First-principles data

body-centered cubic Al by DFT-PBEsol → mean density of states in a window of roughly ±0.2 eV centred on E$_F$ 0.426 states/eV per atom, structural energy difference ΔE relative to the fcc phase 102.8 meV per atom